* orthorhombic ordered NaSn0.5Ge0.5Se2 [Pmn21, No. 31]: r2SCAN+rVV10 average Bader charge of Na 0.85 e, average Bader charge of Sn 0.90 e, average Bader charge of Ge 1.04 e, average Bader charge of Se -0.91 e
* hexagonal Y5Ir19P12 [P-62m, No. 189]: DFT-r2SCAN average Bader charge of Y 1.80 e, average Bader charge of Ir -0.44 e, average Bader charge of P -0.06 e
* Zr4Cu3Zn [P4/mmm]: DFT-r2SCAN average Bader charge of Zr 1.24 e, average Bader charge of Cu -1.26 e, average Bader charge of Zn -1.16 e
* cubic YbMgCd2 [Fm-3m, No. 225]: DFT-r2SCAN average Bader charge of Yb 1.25 e, average Bader charge of Mg 1.42 e, average Bader charge of Cd -1.34 e